When the reaction MoCp(CO)2(NO)* → Mo(cyclo[CCHCHCHCH])(CO)2(NO)* + H* on Mo(110) precovered with 11.4 O per nm² (1.75 nm² cell) is calculated with harmonic transition-state theory on RPBE//rev-vdW-DF2 (remark: the layer has a lower arrangement that the search missed; the layer rearranges into a higher form than its reference, and a lower one may exist; may be too fast, as any rise to the separated fragments isn't counted), the base-10 logarithm of the reaction probability per incident gas molecule at 300 °C, if not blocked by the layer is -17.1.